Calculations on trigonal InTiO$_3$ [P$\bar{3}$1m, No. 162] with DFT (r2SCAN) yield a V/N of 16 Å³ per atom.
With r2SCAN+rVV10, we obtain for hexagonal Na$_2$BaCu$_3$P$_3$ [P$\bar{6}$m2, No. 187] a heat of formation of -0.5 eV atom⁻¹.
With r2SCAN+rVV10, from the optical spectrum, we obtain for RaCdBiP [P4/nmm] a Drude plasma energy ħω_p of 4.72 eV.
With r2SCAN+rVV10, we obtain for tetragonal SrMgGe [P4/nmm, No. 129] a density ρ of 3.95 g/cm³, a cohesive energy per atom of 3.26 eV atom⁻¹ and a N(E$_F$) of 0.023 per eV per atom.
Calculations on fluorite-type LuH$_2$ with DFT (PBEsol) yield a λ × mean-squared phonon energy of 1324 meV² and a logarithmic average phonon frequency ω$_{log}$ of 25.1 meV.
Calculations on tetragonal Bi$_2$ZnTiO$_6$ [I4mm, No. 107] with DFT (r2SCAN) yield a largest principal effective mass of holes of 10.88 m_e, an energy separation between the highest and second-highest valence bands at the VBM k-point of 0.07 eV, a minimum interband spacing to the next-higher band over near-edge electron states of 0.50 eV and a smallest separation ΔE$_{min}$ to the next band for near-edge hole states of 0.00 eV.
Calculations on orthorhombic K$_3$TaTe$_2$Se$_2$ [Fmm2, No. 42] with hybrid DFT (HSE06) yield a theoretical E$_g$ of 2.2 eV.
Calculations on Ru2VGa [Fm-3m] with phonons alone in PBEsol, at 300 K yield an electron λ$_{mfp}$(300 K) of 13.0 nm.
With r2SCAN+rVV10, we obtain for tetragonal AgCuI$_2$ [I$\bar{4}$2d, No. 122] a V/N of 30 Å³ per atom.
With DFT (PBEsol), we obtain for trigonal TiMo$_2$C$_2$ [P$\bar{3}$m1, No. 164] a density ρ of 7.82 g/cm³ and a N(E$_F$) of 0.37 per eV per atom.
Calculations on trigonal Sc$_3$Be$_8$P$_8$ [P$\bar{3}$m1, No. 164] with DFT (r2SCAN) yield a density ρ of 2.69 g/cm³, a cohesive energy per atom of 4.43 eV atom⁻¹ and a N(E$_F$) of 0.229 per eV per atom.
Calculations on hexagonal Na$_2$O$_2$ [P$\bar{6}$2m, No. 189] with DFT (r2SCAN) yield a net magnetic moment μ of 0.0 Bohr magnetons per atom.
Calculations on rhombohedral Hf$_4$Sn$_3$B$_4$ [R3m, No. 160] with DFT (r2SCAN) yield a r2SCAN square-wire resistivity ρ (w = 8 nm, T = 300 K) of 21.3 μΩ·cm.
Calculations on BaAg2Te2 [Pnma] with r2SCAN+rVV10 yield a net magnetic moment μ of 0.0 Bohr magnetons per atom.
Calculations on CaMg3SiN4 [I41/a] with DFT (r2SCAN) yield a heat of formation of -1.2 eV atom⁻¹.
Calculations on orthorhombic Ca$_2$Pd$_2$Si [Fdd2, No. 43] with DFT (r2SCAN) yield a density ρ of 5.08 g/cm³, a ΔE vs. competing phases of -29 meV/atom, a cohesive energy per atom of 4.24 eV atom⁻¹ and a N(E$_F$) of 0.25 per eV per atom.